Calculated properties

aqueous conversion of [Hf(C4H3O6)(OH)(H2O)4] (square antiprismatic, singlet, ligand bound by 1 alcohol O and 2 carboxyl O, protonated at alcohol O) to [Hf(C4H3O6)(OH)(H2O)3] (capped octahedral, singlet, ligand bound by 1 alcohol O and 2 carboxyl O, protonated at alcohol O), balanced by liquid water; ligand, in any protonation state: L-tartrate; ωB97M-V/SMD//B3LYP-D4 with 12 explicit outer waters and a learned potential's vibrations (remark: not checked against measurements; unsure by about 10 kJ/mol); standard Gibbs energy change at 25 °C: 2.0 kJ/mol
the aqueous conversion of [Ga(C2H5O7P2)(OH)(H2O)2]⁻ (trigonal bipyramidal, singlet, ligand bound by 2 phosphoryl O, protonated at alcohol O and phosphoryl O) to [Ga(C2H6O7P2)(OH)2]⁻ (tetrahedral, singlet, ligand bound by 2 phosphoryl O, protonated at alcohol O and phosphoryl O ×2), balanced by liquid water; ligand, in any protonation state: 1-hydroxyethane-1,1-diphosphonate; ωB97M-V/SMD//B3LYP-D4 with no outer waters (remark: not checked against measurements); standard Gibbs energy change at 25 °C: -2.2 kJ/mol
aqueous conversion of [In(N2H5)(OH)(H2O)4]³⁺ (octahedral, singlet, ligand bound by 1 amine N, protonated at amine N) to [In(N2H4)(H2O)5]³⁺ (octahedral, singlet, ligand bound by 1 amine N), balanced by liquid water; ligand, in any protonation state: hydrazine; r²SCAN-D4/SMD//B3LYP-D4 with no outer waters (remark: not checked against measurements); standard Gibbs energy change at 25 °C: -6.2 kJ/mol
the aqueous conversion of [Zn(C6H5O3)(H2O)4]⁺ (octahedral, singlet, ligand bound by 1 carbonyl O and 1 phenolic O) to [Zn(C6H5O3)(H2O)3]⁺ (trigonal bipyramidal, singlet, ligand bound by 1 carbonyl O and 1 phenolic O), balanced by liquid water; ligand, in any protonation state: maltolate; PBE0-D3(BJ)/SMD//B3LYP-D4 with no outer waters (remark: not checked against measurements); standard Gibbs energy change at 25 °C: -1.5 kJ/mol
the aqueous conversion of [NbOF3(H2O)2] (distorted octahedral, singlet) to [NbOF3(H2O)3] (pentagonal bipyramidal, singlet), balanced by liquid water; ωB97M-V/SMD//B3LYP-D4 with no outer waters (remark: not checked against measurements); standard Gibbs energy change at 25 °C: 25.7 kJ/mol
aqueous conversion of [Ta(C6H4O2)2(OH)(H2O)2] (pentagonal bipyramidal, singlet, ligand bound by 4 phenolic O) to [Ta(C6H4O2)(C6H5O2)(OH)2(H2O)2] (pentagonal bipyramidal, singlet, ligand bound by 3 phenolic O, protonated at phenolic O), balanced by liquid water; ligand, in any protonation state: catecholate; PBE0-D3(BJ)/SMD//B3LYP-D4 with no outer waters (remark: not checked against measurements); standard Gibbs energy change at 25 °C: 16.8 kJ/mol
aqueous conversion of [Ga(C6H5N3)(OH)(H2O)4]²⁺ (octahedral, singlet, ligand bound by 1 ring N, protonated at ring N) to [Ga(C6H5N3)(OH)(H2O)3]²⁺ (trigonal bipyramidal, singlet, ligand bound by 1 ring N, protonated at ring N), balanced by liquid water; ligand, in any protonation state: benzotriazole; PBE0-D3(BJ)/SMD//B3LYP-D4 with no outer waters (remark: not checked against measurements); standard Gibbs energy change at 25 °C: 13.2 kJ/mol
the aqueous conversion of [Bi(HO2)(OH)(H2O)3]⁺ (roughly square pyramidal, singlet, ligand bound by 1 O, protonated at O) to [Bi(HO2)(OH)(H2O)4]⁺ (octahedral, singlet, ligand bound by 1 O, protonated at O), balanced by liquid water; ligand, in any protonation state: peroxide; ωB97M-V/SMD//B3LYP-D4 with no outer waters (remark: not checked against measurements); standard Gibbs energy change at 25 °C: 15.7 kJ/mol